Computed values

At the r²SCAN+rVV10 level, CdPo (F-43m) shows a mean phonon frequency of 84 cm⁻¹, a Debye temperature θD from the average phonon frequency of 161 K, a maximum phonon gap of 18 cm⁻¹, an E_ZPE of 15.6 meV per atom and a gravimetric heat capacity at constant volume (298 K) of 0.153 J g⁻¹ K⁻¹.
According to r2SCAN, Ge-fresnoite (Ba2Ge2O8Ti) (P4bm) has an optical dielectric constant of 3.28, a lattice contribution to the static dielectric constant of 18.2, an index of refraction of 1.81, a n_max − n_min of 0.034, a sub-bandgap reflectance of 0.083 and an αe of 21.2 Å³ per formula unit.
According to r2SCAN, F6Li2Ti (P4_2/mnm) has a ΔEf of -3.5 eV/atom.
At the r2SCAN level, Al4C2SSe (I-4) shows a frequency of the highest phonon mode of 838 cm⁻¹, a highest long-wavelength LO phonon frequency ωLO of 838 cm⁻¹, a mean phonon frequency of 382 cm⁻¹, a Debye temperature θD from the average phonon frequency of 734 K, a maximum phonon gap of 136 cm⁻¹ and an E_ZPE of 71.1 meV per atom.
According to r2SCAN, AgInS4Sn (Imma) has a static k value of 13.
According to PBEsol, NiAs-type CrTe (P63/mmc) has a 300 K current-weighted mean free path of conduction electrons of 4.4 nm and a transport spin polarization P (majority minus minority) of 8 %.
At the r²SCAN+U level, B2CrF8 (C2/c) shows a F_vib(50 K) of 83 meV per atom, a F_vib(100 K) of 80 meV per atom, a F_vib(200 K) of 69 meV per atom, a F_vib(298 K) of 51 meV per atom, a F_vib(600 K) of -36 meV per atom and a F_vib(1000 K) of -205 meV per atom.
According to r²SCAN+U, CoCu2F6 (Cc) (remark: without LO-TO splitting) has a highest phonon wavenumber at q = 0 (without LO–TO splitting) of 573 cm⁻¹.
At the r²SCAN+rVV10 level, Ga2Se3TeZn (P1) (absolute temperature 600 K) shows a heat-carrier mean free path (median) of 45 nm, a median heat-carrier speed of 2.1 km/s and a median lifetime of heat-carrying phonons of 20 ps.
According to r2SCAN, monoclinic LaO4P (absolute temperature 300 K) has a wavenumber below which vibrational modes carry 50% of the heat current of 63 cm⁻¹ and a wavenumber below which vibrational modes carry 90% of the heat current of 194 cm⁻¹.
According to r2SCAN, half-Heusler CoSnTa (F-43m) has a strongest IR peak position of 261 cm⁻¹, an IR intensity of the most intense mode of 1830 km/mol, a sum of IR intensities of 1976 km/mol and a largest ωLO among the polar modes of 316 cm⁻¹.
At the HSE06 with spin–orbit coupling level, holes in GeSn3Te4 (R3m) shows a peak relaxation-time-normalized power factor at 300 K with S at least 100 μV K⁻¹ in absolute value of 2.4 ×10¹⁰ W/(m K² s).
At the r2SCAN level, ClO3SeTm (Pnma) (remark: without LO-TO splitting) shows a highest phonon wavenumber at q = 0 (without LO–TO splitting) of 882 cm⁻¹.
At the HSE06 with spin–orbit coupling level, holes in chalcopyrite GaLiTe2 shows a S (300 K, doping 1e+18 cm⁻³) of 396 uV/K, a S (300 K, doping 1e+19 cm⁻³) of 216 uV/K, a S (300 K, doping 1e+20 cm⁻³) of 105 uV/K and a S (300 K, doping 1e+21 cm⁻³) of 38 uV/K.
At the r²SCAN with spin–orbit coupling level, ErP (Fm-3m) (remark: The undoped crystal's own electrons and holes change the coefficient by 10 μV/K or more up to 10²⁰ per cm³ at 300 K, up to 10²¹ at 600 K and up to 10²¹ at 900 K, and the second set's often at heavier doping and lower temperature too. Those values, of which some even have their sign reversed, hang on the overlap, and on giving electrons and holes the same relaxation time. r2SCAN can close a real gap. In the DFT code and without spin-orbit coupling, HSE06 gives these bands no gap) shows a S (undoped, 300 K) of -5 uV/K, a S (undoped, 600 K) of -9 uV/K and a S (undoped, 900 K) of -13 uV/K.
At the r²SCAN with spin–orbit coupling level, ZnSnAs2 (P-4m2) (remark: The undoped crystal's own electrons and holes change the coefficient by 10 μV/K or more up to 10¹⁸ per cm³ at 300 K, up to 10¹⁹ at 600 K and up to 10²⁰ at 900 K, and the second set's often at heavier doping and lower temperature too. Those values, of which some even have their sign reversed, hang on the gap, and on giving electrons and holes the same relaxation time. r2SCAN usually makes a gap too narrow. HSE06 gives these bands a gap of 0.42 eV) shows a carrier concentration n = p in the undoped material at 300 K of 1e+17 per cm³, a carrier concentration n = p in the undoped material at 600 K of 1.8e+18 per cm³ and a carrier concentration n = p in the undoped material at 900 K of 7.7e+18 per cm³.
At the r2SCAN level, Ag2O4SiZn (I-4) shows a calculated Eg^dir of 1.26 eV.
At the r2SCAN level, the Al 2p core level of Ag2GaAlO4 (P-3m1) (reference: aluminium, in space group 225) shows a core-level binding energy referenced to the VBM of 72.82 eV, a core-electron binding energy shift (ΔCEBE) of 0.12 eV, a core-level shift in the initial-state approximation of -1.84 eV and a core-hole screening contribution to the binding energy shift of 1.96 eV.
According to r2SCAN, Al2CrGaS6 (C2/c) (absolute temperature 600 K) has a heat-carrier mean free path (median) of 41 nm, a median heat-carrier speed of 3.8 km/s and a median lifetime of heat-carrying phonons of 9.9 ps.
According to r²SCAN+rVV10, Ba3S4Sr (Cmmm) has a ΔEf of -2.4 eV/atom.
According to HSE06 with spin–orbit coupling, holes in Cd3HgS4 (Pmn2_1) has a S (600 K, doping 1e+18 cm⁻³) of 666 uV/K, a S (600 K, doping 1e+19 cm⁻³) of 468 uV/K, a S (600 K, doping 1e+20 cm⁻³) of 276 uV/K and a S (600 K, doping 1e+21 cm⁻³) of 111 uV/K.
According to r2SCAN, 12R-Ba4O12Ru3Zr has a frequency of the highest phonon mode of 802 cm⁻¹, a mean phonon frequency of 302 cm⁻¹, a Debye temperature θD from the average phonon frequency of 579 K, a maximum phonon gap of 92 cm⁻¹, an E_ZPE of 56.1 meV per atom and a gravimetric heat capacity at constant volume (298 K) of 0.358 J g⁻¹ K⁻¹.
According to r²SCAN and r²SCAN+rVV10, AgCd2GaSe4 (I-42m) (remark: signs depend on the cell's orientation) has an optical-phonon contribution to the Pockels tensor element r41 of 1.12 pm/V and an optical-phonon contribution to the Pockels tensor element r63 of 0.71 pm/V.
At the HSE06 with spin–orbit coupling level, electrons in CaNa2O12P4 (P4/nbm) shows a peak τ-scaled power factor σS²/τ at 300 K of 3.0 ×10¹⁰ W/(m K² s), a peak τ-scaled power factor σS²/τ at 600 K of 8.2 ×10¹⁰ W/(m K² s) and a peak τ-scaled power factor σS²/τ at 900 K of 16 ×10¹⁰ W/(m K² s).
At the r²SCAN+U and HSE06 level, Cr5O16P4 (P-1) shows an optical dielectric constant of 3.11, a lattice contribution to the static dielectric constant of 4.29, an index of refraction of 1.76, a n_max − n_min of 0.048, a sub-bandgap reflectance of 0.076 and an αe of 29.5 Å³ per formula unit.
According to r2SCAN, Al7InN8 (Cm) has an In root mean square displacement (1D RMSD) at 298 K of 0.059 angstrom, an Al root mean square displacement (1D RMSD) at 298 K of 0.057 angstrom and a N root mean square displacement (1D RMSD) at 298 K of 0.060 angstrom.
According to r2SCAN, As4Ta5 (I4/m) has a root-mean-square displacement of tantalum along the c axis at 298 K of 0.059 angstrom, an rms displacement of Ta perpendicular to c at 298 K of 0.057 angstrom, a root-mean-square displacement of arsenic along the c axis at 298 K of 0.065 angstrom and an rms displacement of As perpendicular to c at 298 K of 0.066 angstrom.
At the r2SCAN level, SrBiO3 (R-3c) (remark: has imaginary modes; without LO-TO splitting) shows a highest phonon wavenumber at q = 0 (without LO–TO splitting) of 490 cm⁻¹.
At the r²SCAN+rVV10 level, As2Ca2Cd (Cmc2_1) shows a ΔEf of -1.1 eV/atom.
According to r2SCAN, S3Sr2Zn (Pnma) (absolute temperature 300 K) has a third-order anharmonic force in classically sampled thermal configurations as a percent of the harmonic force of 20, a percentage share of four-phonon interactions in the scattering of heat-conducting phonons of 7 and a coherence contribution to lattice thermal conductivity in percent of 9.
According to r²SCAN with spin–orbit coupling, electrons in Ca6FGe2N (Fm-3m) (remark: The undoped crystal's own electrons and holes change the coefficient by 10 μV/K or more up to 10¹⁸ per cm³ at 600 K and up to 10¹⁹ at 900 K, and the second set's often at heavier doping and lower temperature too. Those values hang on the gap, and on giving electrons and holes the same relaxation time. r2SCAN usually makes a gap too narrow. HSE06 gives these bands a gap of 0.66 eV) has a S (600 K, doping 1e+18 cm⁻³) of -335 uV/K, a S (600 K, doping 1e+19 cm⁻³) of -269 uV/K, a S (600 K, doping 1e+20 cm⁻³) of -116 uV/K and a S (600 K, doping 1e+21 cm⁻³) of -40 uV/K.
According to r²SCAN+U and HSE06, MnO4V (Imma) has a largest ωLO among the polar modes of 911 cm⁻¹.